Computed values

When tetragonal Mn₇SiO₁₂ in No. 142 is calculated with r2SCAN+U, the energy lowering from the most stable collinear to a spiral spin structure is 0.0 meV per magnetic atom, the proportion of the spin-twist energy penalty cancelled by competing interactions is 0.00 %, the canting angle from collinear alignment of the spin spiral's closest spins that rotate relative to each other is 0.00 deg and the twist rate of the spin spiral is 0 ° per nm.
When monoclinic IrZnCa₂O₆ in No. 14 is calculated with DFT-HSE06, the computed minimum direct band gap is 1.77 eV.
When Cu2O(O2) in P2/c is calculated with r2SCAN+U, the energy gain of the most stable altermagnetic configuration over the lowest non-altermagnetic one is -5.9 meV per magnetic atom.
When tetragonal CoTi₅C₅ in No. 129 is calculated with DFT-r2SCAN (remark: the magnetic order is undecided), the magnetic moment is 0.18 Bohr magnetons per atom.
We ran PBEsol+DMFT at 600 K on trigonal VTi₂ScMg₂N₆ in No. 156 (double counting: following, bands: pbesol, kelvin: 600) and found that its magnetic-ion PDOS normalized to the total DOS at the poorer DMFT gap edge (0 when the gap is absent or determined by a wide band) is 0.00 %.
When triclinic W₂SrO₇ in No. 1 is calculated with DFT-r2SCAN, the V/N is 14.3 Å³ per atom.
When orthorhombic Zn₂Sb₂S₅ in No. 62 (without spin polarization) is calculated with r2SCAN+rVV10, the mass per unit volume is 4.16 g cm⁻³ and the cohesive energy per atom is 3.24 eV atom⁻¹.
When hexagonal MoTi₄C₃N₂ in No. 194 is calculated with the RPA on the bulk modulus (on r2SCAN's orbitals), the bulk modulus in the random-phase approximation is 290 GPa.
We ran DFT-r2SCAN on BC2N in R3m and found that its bulk elastic modulus is 408 GPa. Experimentally, BC2N (cubic) has a bulk modulus of 282 GPa (298 K, extrapolated to zero pressure, X-ray diffraction compression).
We ran r2SCAN+rVV10 on tetragonal In₂Ge₂Te in No. 141 and found that its bulk elastic modulus is 47 GPa.
We ran r2SCAN+rVV10 on YAu4P2F in C2/m and found that its V/N is 19.8 Å³ per atom.
We ran DFT-r2SCAN on triclinic V₈La₇O₂₄ in No. 1 and found that its V/N is 11.9 Å³ per atom.